Computed values

SnGe3C2 [P3m1], (11-20) surface, 7.2 Å film by HSE06 hybrid DFT (remark: doubtful: it includes the strain energy of another functional's geometry) -> specific surface energy 1.00 J/m^2
VPt4Pd2 [C2/m], (110) surface, 10.5 Å film by PET-MAD-S 1.6 (machine-learned potential) -> specific surface energy 1.99 J/m^2
(100) ZnCa2O3 surface [Immm, no. 71], 9.7 Å film by LDA+U -> specific surface energy 1.68 J/m^2
(11-20) Al2Ga2NP3 surface [R3m, no. 160], 7.3 Å film by DFT-LDA (remark: doubtful: it includes the strain energy of another functional's geometry) -> specific surface energy 0.71 J/m^2
(010) ordered Cd0.5Hg0.5S surface [Pmc21, no. 26], 7.2 Å film by HSE06 hybrid DFT -> specific surface energy 0.19 J/m^2
(100) Ir2LaGeP surface [P4/nmm, no. 129], 8.3 Å film by MS0 (remark: doubtful: it includes the strain energy of another functional's geometry) -> specific surface energy 1.24 J/m^2
Ag5Cu3 [I4mm], (100) surface, 3.9 Å film by DFT (PBEsol) -> specific surface energy 1.27 J/m^2
Cu2CdSiS2Te2 [Fmm2], (110) surface, 5.8 Å film by PET-OMat-S (machine-learned potential) -> specific surface energy 0.23 J/m^2